Computed values

At the HISS level, Ru5TaSi4 [P4/mmm, tetragonal] (remark: doubtful) shows a density of states within about 0.2 eV of the Fermi level of 0.293 states/eV per atom.